LDA predicts that the ruthenium indium iodide RuInI6 (space group No. 5) has a magnetic moment per atom of 0.12 Bohr magnetons per atom.
BEEF-vdW predicts that Cd5S4Se (space group No. 82) (remark: doubtful: it includes the strain energy of another functional's geometry) has a ΔE_f of -0.66 eV per atom.
GGA-PBEsol predicts that a (010)-oriented intermetallic TaWMo2 surface (space group No. 71) (9.0 Å thick film) has a vacuum work function of 4.73 eV.
r²SCAN predicts that CsRbNa4Ag6P4 (space group No. 10) has a V/N of 24.2 Å^3/atom.
HSEsol gives a neutral W-on-Ta antisite (W_Ta) in tantalum niobium tungsten carbide TaNb3W2C3 (space group No. 156) (36-site supercell) a N(E) within ~0.4 eV of E_F of 0.309 states/eV per atom.
r²SCAN gives a Cu dopant on an Ag site (Cu_Ag) in intermetallic ZrNi4Ag (space group No. 216) (substitution level 1/4) a substitution energy E_sub of -0.11 eV.
PET-OMat-S (machine-learned potential) predicts that Ti8Ta (space group I4/mmm) has a ΔE_f of 0.07 eV per atom.
GGA-PBEsol gives a thin film exposing the (110) face of magnesium scandium manganese sulfide Mg2Sc2MnS6 (film thickness ~10 Å, plane indexed on the ordered lattice, Te replacing the outermost S atoms) a conduction band minimum below the vacuum level of 4.50 eV.
HISS gives a neutral Pb-on-S antisite (Pb_S) in Pb7S2Se2Te3 (space group No. 12) (42-site supercell) a computed largest energy gap near the Fermi level of 0.281 eV and a computed energy separation between the highest filled and lowest empty states of 0.281 eV.
LDA gives the copper mercury cobalt sulfide CuHgCo2S4 (space group No. 10) a N(E) within ~0.4 eV of E_F of 0.425 states/eV per atom.
HSE gives a neutral Al-site vacancy (V_Al) in lanthanum gold aluminum silicide La3AuAl3Si2 (space group No. 157) (27-site supercell) a N(E) within ~0.4 eV of E_F of 0.343 states/eV per atom.
HSE predicts that the hafnium tantalum tungsten silicide HfTaW2Si2 (space group No. 42) has a ΔE_f of -0.38 eV per atom.
r²SCAN predicts that the calcium gallium iodide CaGaI3 (space group No. 12) has a shortest interatomic contact of 3.124 Å.
HSE gives Fe substituting for Si in tetragonal SiS2 (space group I-42d) (1 in 8) a computed largest energy gap near the Fermi level of 1.472 eV, a computed energy separation between the highest filled and lowest empty states of 0.826 eV, a net spin magnetisation per cell of 4 Bohr magnetons and a largest single-site spin moment (m_max) of 3.530 Bohr magnetons.
SCAN predicts that Si substituting for B (site 3 of 4) in Ga2B4As3Sb3 (space group P3m1) (1 in 12) (remark: doubtful: it includes the strain energy of another functional's geometry) has a substitution energy E_sub of 1.14 eV.
HSE predicts that Cu2HgSnSe2S2 (space group No. 42) (remark: doubtful: it includes the strain energy of another functional's geometry) has a ΔE_f of -0.38 eV per atom.
GGA-PBEsol predicts that KRbSn2SO2 (space group No. 12) has a V/N of 25.9 Å^3/atom.
r²SCAN gives a Se dopant on an O site (Se_O) (next to 4 La) in lanthanum silver oxide La3AgO6 (space group No. 10) (16.7% Se-doped) a lattice parameter along the a axis of 4.146 Å, a b-axis length of 6.075 Å, a unit-cell edge length c of 7.377 Å, a ⟨d_NN⟩ (dopant site, 4-fold coordination) of 2.849 Å and a volume change per atom of 16.22 %.
GGA-PBEsol gives FeRh2Ge (space group I4/mmm) a polycrystalline longitudinal elastic wave velocity v_l of 5.558 km s⁻¹, a shear sound speed (polycrystalline) of 2.655 km s⁻¹ and a θ_D^el of 376.5 K.
HSE predicts that a neutral Sn-on-Rh antisite in RuRhZnSn (space group F-43m) (32-atom cell) has a N(E) within ~0.4 eV of E_F of 0.183 states/eV per atom.
GGA-PBEsol gives a (110)-oriented intermetallic Ca3Mg4La surface (space group No. 123) (5.5 Å thick film) a surface energy γ of 0.68 J/m^2.
HSE predicts that Ti substituting for In (site 3 of 7) in In7AlP2Sb6 (space group Pm) (1 in 14) (remark: doubtful: it includes the strain energy of another functional's geometry) has a substitution energy E_sub of 0.16 eV.
HSE predicts that the (11-20) surface plane of tantalum tin selenide TaSnSe2 (space group No. 187) (5.1 Å thick film) has a vacuum work function of 4.77 eV.
r²SCAN+D3(BJ) predicts that the (100) surface of Ba2Y2Ge2O (space group I4/mmm) (4.6 Å film) (remark: doubtful: it includes the strain energy of another functional's geometry) has a surface energy γ of 0.93 J/m^2.
GGA-PBEsol gives a (100)-oriented intermetallic Ti2Co2Al surface (space group No. 127) (6.8 Å thick film) a N(E) within ~0.2 eV of E_F of 1.052 states/eV per atom.
GGA-PBEsol gives As substituting for Si in FeAl3Si2 (space group Pbcn) (1 in 8) a N(E) within ~0.4 eV of E_F of 0.248 states/eV per atom.
HSE gives Cu substituting for Ag (next to 8 Ag and 4 Zn) in Ag4Zn (space group C2/m) (1 in 28) a substitution energy E_sub of 0.17 eV.
HSEsol gives a (100)-oriented divanadium trioxide surface (space group No. 12) (19.9 Å thick film) a N(E) within ~0.2 eV of E_F of 0.283 states/eV per atom.
SOGGA predicts that a neutral Ca vacancy in CaPdPtGe2 (space group I-4m2) (25-atom cell, from the pure elements) (remark: doubtful: it includes the strain energy of another functional's geometry) has a defect formation energy of 3.52 eV.
r²SCAN gives a (11-20)-oriented Pb4SnSSe4 surface (space group No. 160) (8.5 Å thick film) an ionization potential of 4.59 eV.
vdW-DF3-opt2 gives a neutral Te-on-Se antisite in a sheet of Te2As2Se (60-atom cell) a conduction band minimum below the vacuum level of 4.38 eV.
HSE gives a La dopant on a Ca site (La_Ca) in calcium yttrium nickel arsenide CaYNi2As2 (space group No. 164) (substitution level 1/4) a substitution energy E_sub of -1.08 eV.